Simulation summary

Within harmonic transition-state theory on r2SCAN+rVV10//rev-vdW-DF2, the reaction ScBr3* + H* → ScBr2* + HBr* on Al/Sc-terminated Al3Sc(111) precovered with 10.3 H per nm² (1.16 nm² cell) (remark: the same calculation in rev-vdW-DF2 missed its lab check on clean surfaces' barriers; the layer rearranges into a higher form than its reference, and a lower one may exist; the path's real top is probably higher; only an estimate, as no saddle converged; may be too fast, as any rise to the separated fragments isn't counted) is found to have a 200 °C forward rate constant per site at unit coverages, log10(k/s⁻¹) of -13.2, a 300 °C forward rate constant per site at unit coverages, log10(k/s⁻¹) of -8.4 and a 400 °C forward rate constant per site at unit coverages, log10(k/s⁻¹) of -5.1. Within r²SCAN, the vacancy-nitrogen pair (Vac_Si–N_C) in 4H-silicon carbide (#186) (on the hexagonal site of C and the quasi-cubic site of Si, net spin 1 μB at charge -2 and 0 μB at charge -3) (remark: such energies were too low in their lab check) is found to have a vertical defect-to-conduction-band transition energy, initial charge -3 of 0.57 eV and a vertical PL energy, valence band hole captured by the defect at q = -3 of 2.04 eV. Within PBE0-D3(BJ)//ωB97X-D3(BJ), the gas-phase dissociation GaCp3 → GaCp2 + Cp (remark: not checked against measurements) is found to have a bond dissociation energy (BDE) at 0 K of 2.49 eV. The N PKA in hexagonal GaN (gallium nitride) (#186) (wurtzite structure, bonded to 4 Ga, 192-atom cell at 0 K, kicked along [-1 0.57 0.43 0.55], 33° from pointing at a bonded neighbour, on a line that passes 1.1 Å from the Ga atom 1.6 Å ahead) was studied in r2SCAN molecular dynamics (remark: not checked against measurements), where its displacement threshold energy Ed for creating a stable defect of any kind equals 16.4 eV and its threshold displacement energy for Frenkel pair formation (not necessarily involving the struck atom) equals 16.4 eV. A surface Ru atom (bonded to 9 Ru, and to 2 C and 2 Co of the adsorbate; 0.2 Å above the adsorbate-free surface's top heavy atom) beside intact adsorbed dicobalt hexacarbonyl tert-butylacetylene on bare Ru(0001) slab (coverage 0.63 per nm²) was studied in r2SCAN on r2SCAN+rVV10 geometries (remark: partly dissociated, with a bond stretched by over 18%), where its ground-state Bader charge of Ru equals 0.13 e and its Bader atomic charge q(Ru) in the core-hole final state, hole charge counted equals -0.17 e. The reaction H* + H* → H2(g) (recombinative desorption) at two bonded surface atoms (Ga-H and N-H) on otherwise clean GaN(10-10) slab with a single Mg atom in the nearest like top site that has no bond to the site (1.32 nm² cell) was studied in transition-state theory on HSE06-D3(BJ)//r2SCAN+rVV10 (remark: r2SCAN+rVV10 missed its lab check on barriers), where its log k (base 10, s⁻¹), 700 °C equals 1.8, its log k (base 10, s⁻¹), 900 °C equals 3.8 and its log k (base 10, s⁻¹), 1100 °C equals 5.2. A Si atom (bonded to 3 N at 1.73 to 1.81 Å and 1 Si at 2.63 Å; 2.2 Å from the defect's centre; 1.1 Å into the amorphous Si3N4 from the interface) at an N vacancy (charge 0; spin moment 1 μB; 1.2 Å into the amorphous Si3N4 from the interface) in a stack of Si3N4 film on the Si(111) substrate was studied in HSE (remark: one small model of the interface), where its IAO-derived net atomic charge q(Si) in the ground state equals 1.07 e. An O atom (bonded to 2 In and 2 Zn; 2.67 Å from the defect) at an O vacancy (charge 0; the missing O was bonded to 3 In and 1 Zn; nearest metals In at 2.1 Å, Zn at 2.1 Å, In at 2.1 Å, In at 2.4 Å and In at 3.8 Å) in amorphous In-Zn oxide (In:Zn = 5:1) was studied in r²SCAN (remark: not checked against measurements; a learned potential made the glass; it may ionize in a larger cell; with the core hole its sign may differ), where its O 1s BE shift (initial state only) vs. mean O BE of the defect-free film equals 0.85 eV and its O 1s binding energy shift in the initial-state approximation, relative to the same atom without the defect equals 0.36 eV.